First-principles data

According to r2SCAN+rVV10, a 5-atom Co nanocluster on β-Si<sub>3</sub>N<sub>4</sub>(10-10) whose surface holds 4.5 NH<sub>2</sub> and 4.5 NH per nm² (energetically best mounded or standing shape) (remark: the program warned about an electronic state) has a minimum Co–Co distance within the cluster of 2.25 Å, a nearest-neighbor distance to a surface N atom of 2.06 Å, a Σq_Bader over the cluster atoms of 0.04 e, a Hirshfeld net spin population N↑ − N↓ of the cluster of 10.7 Bohr magnetons and a cluster–support adhesion energy, E<sub>adh</sub> (gas-phase cluster fixed in the adsorbed geometry as reference, positive for binding) of 3.67 eV.
According to RPBE//r2SCAN+rVV10, the reaction 1/2 O2(g) → O(surface) on 4H-SiC(000-1):H (one H per top C atom) following adsorption of 6.1 O per square nanometre (0.98 nm^2 surface supercell) (remark: r2SCAN+rVV10 missed its lab check on metals; a rebuilt layer, which a real surface needn't reach; on the hexagonally stacked one of this polytype's two terraces; this coverage is unstable against its neighbours, or a lower structure was missed) has an average reaction energy from zero to this coverage of -2.01 eV and a mean ΔE<sub>rxn</sub> from 2.0 nm⁻² up to this coverage of -2.17 eV.
According to G0W0@ωB97X-D3(BJ)//ωB97X-D3(BJ), gaseous FeCp(SiH3)(CO) (name: carbonyl(cyclopentadienyl)(silyl)iron) (remark: not checked against measurements) has an ionisation energy of occupied level 13, counted from the highest, degenerate levels grouped of 11.3 eV, an ionisation energy of occupied level 14, counted from the highest, degenerate levels grouped of 11.4 eV, an ionisation energy of occupied level 15, counted from the highest, degenerate levels grouped of 11.8 eV, an ionisation energy of occupied level 16, counted from the highest, degenerate levels grouped of 11.9 eV, an ionisation energy of occupied level 17, counted from the highest, degenerate levels grouped of 13.5 eV and an ionisation energy of occupied level 18, counted from the highest, degenerate levels grouped of 13.9 eV.
According to r2SCAN+rVV10, H<sub>2</sub>O<sub>2</sub> on clean monoclinic HfO<sub>2</sub>(001) (molecularly adsorbed at 0.95 per nm²) (remark: the surface is metastable, as it has a lower form; at best metastable, as a reacted form is lower in r2SCAN+rVV10; a bond of the surface opens) has a distortion energy of the surface on adsorption of 0.33 eV, an adsorbate distortion energy of 0.16 eV, an interaction energy (E<sub>int</sub>) of the distorted fragments, adsorbate and surface of -2.29 eV, a nonlocal dispersion component of E<sub>ads</sub> of -0.18 eV, an adsorption-induced change in zero-point energy of 0.03 eV and a maximum adsorbate vibrational wavenumber (harmonic approximation) of 3759 cm⁻¹.
At the RPBE level, Mn migration along the Σ5 (210)[001] symmetric tilt grain boundary in fcc Ir (remark: the same calculation in r2SCAN missed its lab check) shows an energy of substitutional Mn above the most favourable Mn configuration there of 0.00 eV, an energy of the Mn–vacancy pair on the Ir lattice sites above the Mn ground-state configuration there of 1.15 eV and an interstitial or interstitialcy Mn defect energy, with the most stable Mn state there as zero of 1.09 eV.
According to HSE06 on r2SCAN+rVV10 geometries, Be-Si codoped zincblende GaN with 8.33% and 8.33% of the cations replaced, respectively (cell and ions relaxed to zero stress, single Ga<sub>40</sub>Be<sub>4</sub>Si<sub>4</sub>N<sub>48</sub> SQS cell) (remark: not checked against measurements) has a relative energy with respect to the wurtzite phase of -5.5 meV per formula unit.
At the B3LYP-D4/C-PCM with 12 explicit outer waters level, [TaO(H<sub>2</sub>SiO<sub>4</sub>)(OH)<sub>3</sub>(H<sub>2</sub>O)]²⁻ in aqueous solution (octahedral, singlet, ligand bound by 1 O, protonated at O ×2; ligand, in any protonation state: silicate) shows a mean tantalum–ligand oxygen bond length of 2.016 Å, a d<sub>avg</sub>(Ta=O) of 1.790 Å, an average Ta–OH bond length of 2.026 Å, a mean Ta–O(aqua) distance of 2.434 Å, a hydrogen-bond number N<sub>HB</sub> (donor: solute, acceptor: outer waters) of 3 and a hydrogen-bond number N<sub>HB</sub> (donor: outer waters, acceptor: solute) of 9.
According to ωB97M-V/SMD//B3LYP-D4, the aqueous etch step in which water breaks the Si-O bond of the Al-silicate cluster SiF<sub>3</sub>-OAl(OH)<sub>2</sub>(H<sub>2</sub>O) with the aid of H<sub>3</sub>PO<sub>4</sub> (3 extra explicit H2O, [etchant] = 1 M, associative pathway) (remark: this method missed its lab check; includes the metal's uptake of water; the metal may hold too few waters; forms with a further bridge, which can be much lower, were left out) has an electronic energy of the pre-reaction complex with respect to the separated reactants of -112.6 kJ mol⁻¹, a ΔE<sub>el</sub>(separated reactants → TS1, Si–O formation + H transfer) of -93.5 kJ mol⁻¹, an electronic energy of formation of the first intermediate (adduct) from the isolated reactants of -122.5 kJ mol⁻¹, a ΔE(TS2) relative to separated reactants, Si-O bond formation with H transfer of -76.4 kJ mol⁻¹, an electronic energy of the second reaction intermediate (adduct) measured from the reactants at infinite separation of -125.7 kJ mol⁻¹ and an electronic energy of the hydrogen-transfer transition state (TS3) referenced to the infinitely separated reactants of -115.3 kJ mol⁻¹.
At the transition-state theory on HSE06-D3(BJ)//r2SCAN+rVV10 with a CCSD(T) cluster correction level, the reaction O-H* + O-Al(OMe)2* → (O)2Al(OMe)* + MeOH (later ligand exchange; following O-H* + Al(OMe)3 → O-Al(OMe)2* + MeOH; the grafted Al is bonded to one O and one OH of the surface) on a-SiO<sub>2</sub> (4.1 OH/nm²) (slab area 1.45 nm² per cell) (remark: r2SCAN+rVV10 missed its lab check on barriers; one patch of a glass that a learned potential made; the products lie above the transition state) shows a lg(k/s⁻¹) for passage through the transition state at 100 °C of 11.6, a lg(k/s⁻¹) for passage through the transition state at 200 °C of 11.9 and a lg(k/s⁻¹) for passage through the transition state at 300 °C of 12.1.
At the optB88-vdW//rev-vdW-DF2 level, the reaction SiF* → F* + Si* on Si-terminated tetragonal WSi2(112) precovered with 4.8 Cl per nm² (cell cross-section 1.24 nm^2) (remark: the same calculation in rev-vdW-DF2 missed its lab check on clean surfaces' barriers) shows an energy barrier for the surface reaction from the adsorbed initial state of 1.39 eV and a change in transition-state energy from the clean surface, with both energies relative to the gas of 0.59 eV.
According to HSE06, interstitial Ni in rutile SnO2 (space group P42/mnm) (charge +2, 2 unpaired electrons) has a separation between the nickel atom and each of its 2 nearest oxygen atoms of 1.91 Å, a spring constant along the Ni–O axis for each of the 2 nearest O atoms of 11.6 eV/Å², a Ni–O distance (3rd to 6th nearest O atoms) of 2.14 Å and a spring constant for stretching between nickel and the 3rd to 6th closest oxygen atoms of 1.7 eV/Å².
According to LC-ωPBE-D3(BJ)/SMD//B3LYP-D4, the aqueous reaction S(O)2(OH)(OOH) + H14Si9 (SMILES [SiH2]1[SiH]2[SiH2][SiH]3[SiH2][SiH]1[SiH2][SiH]3[SiH2]2) → H2SO4 + H14OSi9 (SMILES O[Si]12[SiH2][SiH]3[SiH2][SiH]([SiH2][SiH]1[SiH2]3)[SiH2]2) (solutes in molecular (undissociated) form, 1 M in pure water, implicit solvation only) (remark: checked against only a few measurements) has a free-energy change ΔG from reactants to products at 25 °C of -420.8 kJ mol⁻¹.
At the r2SCAN ΔSCF on HSE06 geometries level, a Si atom (bonded to 3 O at 1.62 to 1.64 Å and 1 Si at 2.41 Å; 1.3 Å from the defect's centre; 2.6 Å into the amorphous SiO2 from the interface) at an O vacancy (charge 0; 3.4 Å into the amorphous SiO2 from the interface) in a stack of SiO2 on Si0.75Ge0.25(110) strained to Si (remark: atoms' shifts narrowly missed their lab check; one small model of the interface; the frozen core made Si's shifts 12% too large in test molecules; includes this model's interface dipole) shows a shift in the silicon 2p core-electron binding energy from its mean inside the pristine Si<sub>0.75</sub>Ge<sub>0.25</sub> of 3.14 eV.
At the HSE06 level, Te replacing As in CuAu-type In<sub>0.5</sub>Ga<sub>0.5</sub>As (ordered phase of the alloy, minimum-energy defect configuration at each q) (remark: not checked against measurements) shows a trace of the relaxation volume tensor for q = +1, E<sub>F</sub> at the VBM of 14.9 Å³, a charge-state +1 relaxation volume, Fermi level pinned to the conduction band edge of 31.5 Å³, a gradient of formation energy against tensile biaxial strain, (001) plane, charge +1, p-type limit (E<sub>F</sub> at VBM) of -97 meV/%, a lower limit over orientations of the formation energy vs. tensile strain slope, [100] uniaxial stress in the tetragonal setting, charge +1, Fermi energy at the valence band edge of -56 meV/% and a max ∂E<sub>form</sub>/∂ε for uniaxial stress along tetragonal [100], tension positive, maximum taken over orientations, charge state q = +1, ε<sub>F</sub> = VBM of -39 meV/%.
According to DD-r2SCAN, a C–Ca defect pair (C<sub>O</sub>–Ca<sub>Al</sub>) in alpha-Al<sub>2</sub>O<sub>3</sub> (space group R-3c) (ground-state configuration in each charge state) (remark: its two charges lie on unlike sites or axes; not checked against measurements) has a (+/-) level relative to the valence band maximum of 4.81 eV, a pressure coefficient of the energy separation from the VBM up to the (+1/-1) level of -1 meV/GPa and a rate of change with pressure of E<sub>C</sub> − E<sub>T</sub> for the (+1/-1) level of 51 meV/GPa.
At the HSE06 level, a Cl–Ta defect pair (Cl<sub>O</sub>–Ta<sub>Zr</sub>) in m-ZrO<sub>2</sub> (charge 0, spin 1, on the O site with 3 Zr at a mean 2.09 Å, about C1 symmetry, nucleus: Zr with 7 O at 2.05 to 2.28 Å, 3.19 Å from the atom with the most spin) (remark: not checked against measurements; the sign means little, as η is near 1) shows a C<sub>Q</sub>(⁹¹Zr) of -10.3 MHz and a η of 0.98.
According to r2SCAN, a Sr–H defect pair (Sr<sub>Hf</sub>–H<sub>i</sub>) in ordered Hf<sub>0.5</sub>Zr<sub>0.5</sub>O<sub>2</sub> (space group Pc) (ordered phase of the alloy, minimum-energy defect configuration at each q) (remark: not checked against measurements) has a minimum eigenvalue of the elastic dipole tensor P(q = -3), electron chemical potential at the VBM (positive for a defect that expands the host) of 13.5 eV, a median eigenvalue of P<sub>ij</sub> for q = -3 and E<sub>F</sub> = E<sub>v</sub> (positive = lattice expansion) of 22.0 eV and a maximum eigenvalue of the elastic dipole tensor P<sub>ij</sub> for q = -3 and E<sub>F</sub> = E<sub>VBM</sub> (positive = expansive) of 35.4 eV.
According to optB86b-vdW on r2SCAN geometries, Na replacing Ni in cubic Ni<sub>3</sub>Si (space group Pm-3m) (chemical potentials bounded by the elemental phases or spontaneous vacancy formation, competing compounds not considered) (remark: not checked against measurements) has a solution energy of Na under Ni-rich conditions, relative to bulk Na of 2.88 eV and a solution energy of Na under Si-rich conditions, relative to bulk Na of 2.28 eV.
At the DD-PBE0 on HSE06 geometries level, an Au–Se defect pair (Au<sub>Si</sub>–Se<sub>Si</sub>) in diamond cubic Si (charge 0, spin 1/2, about Cs symmetry, nucleus: Si with 4 Si at 2.32 to 2.36 Å, 3.84 Å from the atom with the most spin, mean of 2 alike) (remark: sensitive to the k-mesh; the isotropic part lacks core polarization) shows an isotropic part of the ²⁹Si hyperfine tensor of -19.7 MHz and a ²⁹Si anisotropic hyperfine parameter b (with A∥ = a + 2b) of -2.56 MHz.
At the PBEsol level, Al on Ge's site next to interstitial Li in diamond-cubic Ge (space group Fd-3m) (at the measured lattice, charge 0, C3v symmetry, local vibrational mode: the highest of 4, shared by the defect's Al and Li) shows a harmonic vibrational frequency (64-site supercell, single k-point) of 440 cm⁻¹.
According to r2SCAN with a full core hole, an O atom (neighbours Ga at 1.89 Å (which has 4 O), Ga at 1.92 Å (5 O), Ga at 2.05 Å (5 O), Ga at 2.07 Å (6 O)) in low-density amorphous InGaZnO<sub>4</sub> (5.53 g/cm³) (defect-free, melt-quenched sample 7, broadened by 1 eV, energy scale aligned to the experimental peak of ZnO) (remark: such values missed their lab check; a learned potential made the glass) has a leading-edge position of the O K-edge XAS at σ<sub>abs</sub> = 0.25 Mb of 533.45 eV, an absorption-weighted mean photon energy ⟨E⟩ at the O K edge from 528 to 548 eV of 539.06 eV, an O K-edge XAS peak position (1st of 2 peaks) of 535.5 eV and a photon energy of O K-edge absorption peak 2 of 2 of 538.6 eV.
At the r2SCAN with semicore states level, an In atom (bonded to 5 O at 2.08 to 2.30 Å) in amorphous mixed oxide of indium, gallium and zinc in the atomic proportions 3:1:1 (defect-free, melt-quenched sample 5) (remark: such values missed their lab check, which had only other elements; a learned potential made the glass) shows a ¹¹⁵In quadrupolar coupling constant C_Q of -153 MHz.
At the HSE06 ΔSCF on r2SCAN+rVV10 geometries level, a surface Al atom (bonded to 3 N and F; 1.8 Å below the adsorbate-free surface's top heavy atom; one of 2 alike) beside intact adsorbed EtOH on AlN(0001) with 0.75 F per top-layer Al atom (coverage 1.00 × 10¹⁴ cm⁻²) (remark: its lab check passed, but had no case like this; the slab has an unscreened polarization field; the slab's own field lowers the top's lines by roughly 0.55 eV against the substrate's; a bond of the surface opens) shows an Al 2p3/2 core-level shift with respect to the substrate line of 1.04 eV.
According to RPBE//rev-vdW-DF2, CH<sub>3</sub>CH<sub>2</sub>CH<sub>3</sub> on Al/Cu-terminated θ-CuAl<sub>2</sub>(101) (remark: the same calculation in rev-vdW-DF2 missed its lab check) has an adsorption energy ΔE<sub>ads</sub> (exothermic negative) of 0.13 eV and a reaction energy of formation from gaseous CH<sub>4</sub> and gaseous H<sub>2</sub> of 1.74 eV.
At the r2SCAN+rVV10 level, the reaction Si-Si + NH3 → Si-NH2 + H-Si of one molecule with one Si-Si bond in Si<sub>52</sub>N<sub>56</sub>H<sub>16</sub> supercell representing Si-rich amorphous SiN:H with 13 at% H (at one 2.37 Å bond picked as typical, with the attacked Si bonded to 2 N and 2 Si, and the leaving Si to 1 H, 2 N and 1 Si at angles of 100°, 114° and 119° to the bond) (remark: the glass is a bond-switching model; other bonds change too; the highest of 2 saddles; a higher saddle may lie on the way) shows a zero-point vibrational energy (ZPVE) correction to the saddle-point energy relative to the free molecule and the gas-free glass of 0.01 eV.
At the r2SCAN + T-matrix and Boltzmann transport level, Cr replacing Ga in β-Ga<sub>2</sub>O<sub>3</sub> (octahedral Ga site, charge state +1, 2 unpaired electrons, no free-carrier scattering, direction-averaged) (remark: this method missed its lab check on dopants that give free carriers; the defect's scattering is probably a little low; leaves out scattering by the defect's spin or reorientation; the change in the bonds probably reaches beyond the atoms calculated) shows a 300 K lattice thermal conductivity at a defect density of 1E17 cm-3 of 18.7 W/m·K, a phononic thermal conductivity at 300 K with 1 × 10¹⁸ defects per cubic centimeter of 18.7 W/m·K, a lattice thermal conductivity (LTC) with 1 × 10^19 defects/cm^3 at T = 300 K of 18.5 W/m·K, a lattice heat conductivity for 1 × 10²⁰ defects per cubic centimetre at 300 K of 16.8 W/m·K and a lattice thermal conductivity (LTC) with 1 × 10^21 defects/cm^3 at T = 300 K of 11.0 W/m·K.
According to rev-vdW-DF2//r2SCAN+rVV10, the reaction O-AlMeCl* + H2O → O-AlCl(OH)* + CH4 (co-reactant's ligand exchange; following O-H* + AlMe2Cl → O-AlMeCl* + CH4; the grafted Al is bonded to one O and one OH of the surface) on hydroxylated hexagonal-phase La<sub>2</sub>O<sub>3</sub> (0001) (OH coverage = 10.0 nm⁻²) (periodic surface cell, 1.20 nm²) (remark: r2SCAN+rVV10 missed its lab check on barriers; a higher saddle may lie on the way; the barrier may be largely the molecule's release from another site; the saddle covers only a later part of the step) has a forward reaction barrier from the adsorbed state of 1.16 eV and a ΔE‡ measured from the infinitely separated reactants of 0.37 eV.
According to DD-PBE0 on r2SCAN geometries, an extra Be atom in fluorosilicate glass (SiOF) with 7% F (charge state 0, averaged over cells) (remark: not checked against measurements; the glass is a bond-switching model; charge or spin leaves the guest in some cells; a lower path may be missing) has a ΔE‡ for 10 Å migration from the lowest-energy site of 4.05 eV.
At the r2SCAN level, the fcc Cu Σ5(310)[001] symmetric tilt grain boundary with substitutional Au (GB coverage: 1 Au/(0.20 nm²), loading: tension along the GB normal, T: 0 K, lateral lattice: fixed, bicrystal: 40 sites, min. width: 3.6 Å, GB spacing: 12 Å, strain reference: clean bicrystal length) (remark: not fully relaxed) shows a largest void radius r<sub>void</sub> to the nearest atomic center at ε = 21% of 2.6 Å and a largest lateral slip between neighbouring atoms at 21% strain of 0.6 Å.
At the optB86b-vdW on r2SCAN geometries level, dissolved Be in Mo2C (space group Pbcn) (rich limits set by the pure elements or spontaneous vacancies, ignoring other compounds) (remark: the same calculation in r2SCAN missed its lab check) shows an equilibrium E<sub>a</sub> for Mo-vacancy-assisted diffusion from the ground-state site, Mo-rich of 4.83 eV and an activation energy for Mo-vacancy-mediated diffusion at equilibrium under C-rich conditions, referenced to the most stable site of 4.55 eV.
At the PBEsol on HSE06 geometries level, In on Ga's site next to a vacancy of Ga in wurtzite GaN (space group P63mc) (charge -1, spin 1, about Cs symmetry, nucleus: Ga with 4 N at 1.92 to 1.95 Å, 1.92 Å from the atom with the most spin, mean of 2 alike) shows a nuclear quadrupole coupling constant (NQCC) of gallium-69 of 11.4 MHz and a Voronoi atomic spin population ρ of -0.002 electrons.
According to LDA, the AbbA BccB-stacked GaSe-type In<sub>2</sub>SeTe bilayer, upper layer Te-In-In-Se and lower layer Se-In-In-Te from the bottom (sites labeled bottom to top, uppercase for anions and lowercase for cations) (remark: not checked against measurements) has an E<sub>VBM</sub> − E<sub>vac</sub> (top side) of -5.604 eV and a conduction band minimum relative to the top vacuum level of -4.812 eV.